| formula | system | functional | remark | energy of the crystal that it was cut from relative to the bulk monoclinic (P21/c) phase [meV per cation] |
|---|---|---|---|---|
| unsupported (111) nanosheet comprising 8 cationic layers of orthorhombic Pca21-HfO2 | without surface passivation, polar axis along [001] | one-shot HSE06 on r2SCAN+rVV10 orbitals and geometries | not checked against measurements | 71.9 |
| vacuum-separated ZrO2 (100) slab containing 8 cation planes and constructed from the tetragonal structure (space group P42/nmc) | orientation given for a 3.6 × 3.6 × 5.2 Å bulk cell, each surface with 3 NH in place of 3 O per 37 Å² | LDA on r2SCAN+rVV10 geometries | not checked against measurements | 54.7 |
| a free-standing (111) film of 5 cation layers cut from polar orthorhombic (Pca21) Hf0.5Zr0.5O2 | polar axis c, Hf and Zr in alternate planes, with 3 NH3 taken up on each face per 45 Å² cell | r2SCAN+rVV10 | not checked against measurements | 38.7 |